Computed values

ωB97M-V//ωB97X-D3(BJ) predicts that gaseous thiophene has an ionization energy without geometry relaxation of 8.97 eV and an adiabatic IP of 8.72 eV.